DFT results

## amorphous InGaZnO$_{4}$ cooled from the melt at 3 K/ps, O atom (bonded to 1 In and 2 Ga; 3.65 Å from the defect) at interstitial H (charge +1; as a hydroxyl; nearest metals In at 2.6 Å, Zn at 2.6 Å, In at 2.6 Å, Ga at 2.7 Å and Zn at 2.9 Å)
LAK on r²SCAN geometries results
remark: such values missed their lab check; a learned potential made the glass; includes a lasting rearrangement of the glass
C_Q (e²qQ/h) of ¹⁷O: 4.51 MHz